DFT results

SCAN gives NbVF6 (Fm-3m) (remark: not the ground state) a calculated E$_{gap}$ of 0.00 eV. DFT (r2SCAN) predicts that ordered SnS$_{0.4}$Se$_{0.4}$Te$_{0.2}$ (R3m) ((10$\bar{1}$0) plane strained biaxially by +0.8%) has a strain-induced change in total energy of 0.557 meV atom⁻¹ and a ⟨σ$_∥$⟩ (tension positive) of 0.411 GPa.